DFT results

indium nitride InN, Na_In center, substitution level 1/24 / vdW-DF-cx (remark: doubtful: it includes the strain energy of another functional's geometry) / ΔE_sub: 3.3 eV
kotulskite (PdTe), Hf_Pd center, substitution level 1/16 / AM05 (remark: doubtful: it includes the strain energy of another functional's geometry) / ΔE_sub: -0.3 eV
V2Si2O7 in C2/m, No. 12, B_Si center, substitution level 1/6 / r2SCAN+D3(BJ) (remark: doubtful: it includes the strain energy of another functional's geometry) / ΔE_sub: 1.8 eV
Ge4SSe3 in P21, Sb substituting for Ge (site 4 of 4), 1 in 16 / DFT (LDA) (remark: doubtful: it includes the strain energy of another functional's geometry) / ΔE_sub: 0.7 eV
ordered Sr0.5Ca0.5SnTe2 in P2/m, No. 10, Bi_Sn center (site 1 of 2), substitution level 1/8 / DFT (PBEsol) / ΔE_sub: 1.2 eV
ordered Ga0.625Al0.375Se0.5S0.5 in P3m1, No. 156, Sb_S center (site 1 of 4), substitution level 1/12 / r2SCAN+rVV10 (remark: doubtful: it includes the strain energy of another functional's geometry) / ΔE_sub: 3.2 eV
Au3Cu in Pm-3m, Sb substituting for Au, 1 in 24 / DFT (r2SCAN) / ΔE_sub: 0.7 eV
TiPtCu4 in F-43m, Ta substituting for Ti, 1 in 4 / DFT (PBEsol) / ΔE_sub: 0.5 eV
ordered Hf0.25Zr0.5Ti0.25Si2 in Amm2, No. 38, Ta_Zr center, substitution level 1/8 / DFT (PBEsol) / ΔE_sub: 1.2 eV
In2NP in P3m1, C substituting for N (site 1 of 3), 1 in 9 / DFT (LDA) (remark: doubtful: it includes the strain energy of another functional's geometry) / ΔE_sub: 2.8 eV
Sn5Ge3Si4 in P3m1, No. 156, Al_Ge center (next to 3 Ge and 1 Sn), substitution level 1/9 / hybrid DFT (HSE06) (remark: doubtful) / ΔE_sub: -0.1 eV
CaRh3GaGe in P-6m2, Li substituting for Ga, 1 in 6 / hybrid DFT (HSE06) / ΔE_sub: 1.9 eV
calcium tin oxide Ca2SnO4 in Pbam, No. 55, Bi_Ca center, substitution level 1/8 / MS1 (remark: doubtful: it includes the strain energy of another functional's geometry) / ΔE_sub: 6.5 eV
15R-SiC, Li_Si center (site 3 of 5), substitution level 1/35 / r2SCAN+D4 / ΔE_sub: 5.6 eV
lead ruthenium titanium oxide PbRu2TiO6 in R3, No. 146, Ga_Pb center, substitution level 1/4 / DFT (r2SCAN) / ΔE_sub: -1.6 eV
SbTe5 in P2/m, Sn substituting for Sb, 1 in 4 / DFT (PBEsol) / ΔE_sub: -0.3 eV
TiPdGe in P31m, Nb substituting for Pd, 1 in 9 / DFT (r2SCAN) / ΔE_sub: 0.3 eV
magnesium cadmium zinc oxide Mg3CdZn2O6 in Pmm2, No. 25, Hg_Zn center (site 1 of 2), substitution level 1/8 / MACE-MPA-0 (machine-learned potential) / ΔE_sub: 2.6 eV
tantalum vanadium carbide Ta2V2C3 in P-1, No. 2, Nb_Ta center, substitution level 1/10 / r2SCAN+SOC (remark: doubtful: it includes the strain energy of another functional's geometry) / ΔE_sub: 0.1 eV
Cu11Ga3 in Pm, Cd substituting for Ga (site 1 of 2), 1 in 6 / PET-MAD-S 1.6 (machine-learned potential) / ΔE_sub: 0.9 eV
intermetallic Ti3NbZn8 in P3m1, No. 156, Ag_Zn center (site 1 of 4), substitution level 1/24 / DFT (r2SCAN) / ΔE_sub: 0.7 eV
YCo3O6 in C2/m, Cd substituting for Co (site 1 of 2), 1 in 9 / optB88-vdW (remark: doubtful: it includes the strain energy of another functional's geometry) / ΔE_sub: 2.3 eV
zirconium cobalt boride ZrCo3B2 in R-3m, No. 166, Hf_Zr center (site 1 of 2), substitution level 1/6 / PET-MAD-S 1.6 (machine-learned potential) / ΔE_sub: -0.1 eV
AgIn3Sb2Te2 in P-4m2, No. 115, Al_In center (next to 2 Sb and 2 Te), substitution level 1/12 / DFT (PBEsol) / ΔE_sub: -0.1 eV
intermetallic Nb6MnRh in Pm-3, No. 200, Ir_Rh center, substitution level 1/4 / hybrid DFT (HSE06) / ΔE_sub: -0.7 eV
intermetallic UNi4Zn in F-43m, No. 216, In_Zn center, substitution level 1/4 / PET-OMat-S (machine-learned potential) / ΔE_sub: 0.4 eV
Sc4GeS2 in P2_1/m, No. 11, Al_Ge center, substitution level 1/4 / MACE-MPA-0 (machine-learned potential) / ΔE_sub: 1.2 eV
platinum gallium silicide PtGaSi in F-43m, No. 216, Sb_Si center, substitution level 1/8 / hybrid DFT (HSE06) / ΔE_sub: 0.3 eV
In5AlP4Sb2 in P3m1, S substituting for Sb (site 1 of 2), 1 in 6 / PET-OMat-S+D3(BJ) (machine-learned potential) / ΔE_sub: -1.3 eV
Rh2NiAl in P4/mmm, Si substituting for Al, 1 in 8 / DFT (r2SCAN) (remark: doubtful: it includes the strain energy of another functional's geometry) / ΔE_sub: 0.2 eV
intermetallic Mg2La3Ag in P4/mmm, No. 123, Zn_Ag center, substitution level 1/4 / DFT (PBEsol) / ΔE_sub: 0.0 eV
MgZnGa6 in P4/mmm, Sn substituting for Ga (next to 8 Ga, 2 Mg and 2 Zn), 1 in 24 / DFT (PBEsol) (remark: doubtful) / ΔE_sub: 0.1 eV